Calculations on Al2 B1 Ga1 N4 [I-42m] (-0.8% biaxial strain in the (100) plane) with HSE06@PBE yield a calculated electronic band gap of 4.29 eV. Calculations on YNbO4 [C2/c] (on the lattice of LaNbO4) with PBEsol yield an average nearest-neighbor distance of 1.976 Å and a ⟨d_NN⟩ (Y site, 8-fold coordination) of 2.452 Å. With PBEsol on HSE06 bands + SOC, we obtain for cubic BAs [F-43m] (at 10 GPa) an orientation-averaged electron mobility at 300 K of 1450 cm²/(V s) and a one-third of the trace of the hole mobility tensor at 300 K of 2070 cm²/(V s). Calculations on ordered In0.5Ga0.5P0.5As0.5 [R3m] with LDA yield a Voigt–Reuss–Hill shear modulus of 38.41 GPa, a Young's modulus (Voigt–Reuss–Hill average) of 98.16 GPa, a single-crystal elastic constant C11 of 131.6 GPa, a single-crystal elastic constant C12 of 47.80 GPa and a single-crystal elastic constant C13 of 40.35 GPa. Calculations on MgZnTe2 [P63mc] with PBEsol yield a ρ of 4.674 g/cm3, an average nearest-neighbor distance of 2.671 Å, a cell length a of 4.405 Å, a c-axis lattice parameter of 14.58 Å and a ⟨d_NN⟩ (Te site, 4-fold coordination) of 2.711 Å. Calculations on LaPb3Te4 [Pm-3m] with PBEsol yield an E_f of -0.64 eV atom⁻¹. Calculations on Al3 N2 P1 [Cmc21] with PET-OMat-S (machine-learned potential) yield a Voigt–Reuss–Hill shear modulus of 92.58 GPa, a Young's modulus (Voigt–Reuss–Hill average) of 228.1 GPa, a highest Γ-point phonon frequency of the simulation cell of 658.5 cm-1, an energy of mixing ΔE_mix (reference states: AlN and AlP, both in space group P63mc) of 137.2 meV per atom, a Poisson's ratio ν_H in the Hill approximation of 0.232 and a Vickers hardness H_V from an empirical formula of 13.98 GPa. With PET-OMAD-S (machine-learned potential), we obtain for CsCl-type LuHg [Pm-3m] (remark: without LO-TO splitting) a highest optical phonon frequency at Γ of 87 cm-1. With PBEsol, we obtain for Al3 Pt2 [P-3m1] (at 5 GPa) a resistivity ρ at 300 K of 5.7 micro-ohm cm. When TiSi (Pnma) is measured, the formation enthalpy is -39.2 kcal/mol (298 K). With LDA, we obtain for FeB-type titanium monosilicide [Pnma] (remark: doubtful: it includes the strain energy of another functional's geometry) an E_f of -0.86 eV atom⁻¹. With PBEsol on HSE06 bands + SOC, we obtain for magnesium germanium nitride [R3m] (-1.2% biaxial strain in the (0001) plane) an orientation-averaged electron mobility at 300 K of 844.8 cm²/(V s), an electron mobility (strain-plane average, 300 K) of 930.8 cm²/(V s) and an out-of-plane component of the electron mobility μ_n under in-plane strain (300 K) of 673.0 cm²/(V s). With r2SCAN, we obtain for common salt a directionally averaged hole effective mass (harmonic mean) of 1.322 m0. Calculations on In2 Zn3 [R-3m] (on the lattice of Li3In2) with PBE yield a density of states within about 0.2 eV of the Fermi energy of 0.396 states/eV per atom. Calculations on Ta1 W2 [I4/mmm] with PBEsol yield a resistivity ρ at 300 K of 3.6 micro-ohm cm. Calculations on Ti2 W3 [I4/mmm] (on the lattice of W3Mo2) with PBE yield a density of states within about 0.2 eV of the Fermi energy of 1.140 states/eV per atom. Calculations on Ag2CuRu [P3m1] with PBEsol yield a ρ of 10.88 g/cm3, an average nearest-neighbor distance of 2.646 Å, a cell length a of 2.721 Å, a c-axis lattice parameter of 9.060 Å and a ⟨d_NN⟩ (Ru site, 12-fold coordination) of 2.714 Å.